First-principles data

DFT-PBEsol gives Cd6S2Se3Te (space group P31m) (+2.4% uniaxial strain parallel to [0001]) a cell length a of 7.377 Å, a unit-cell edge length c of 7.171 Å, a density of 5.420 g/cc, a mean nearest-neighbour distance of 2.597 Å, a shortest Se–neighbor distance in the first coordination shell of 2.637 Å and a d_max from Se to its first coordination shell of 2.661 Å.
DFT-PBE gives titanium orthosilicate (space group Fmmm) (at p = 6 GPa) (remark: doubtful) a cell length a of 5.458 Å, a unit-cell edge length c of 13.85 Å and an average Ti-site bond length (4 nearest neighbors) of 1.780 Å.
DFT-r2SCAN gives Sn2Ge3Si7 (space group Cm) (+3% uniaxial strain parallel to [001]) a cell length a of 20.90 Å, a b of 3.932 Å, a unit-cell edge length c of 6.793 Å, a density of 3.879 g/cc, a mean nearest-neighbour distance of 2.435 Å and a shortest Si–neighbor distance in the first coordination shell of 2.381 Å.
PBE+D3(BJ) gives Ga2SeTe2 (space group R-3m) a cell length a of 3.967 Å, a unit-cell edge length c of 26.69 Å, a density of 6.486 g/cc and a mean nearest-neighbour distance of 2.737 Å.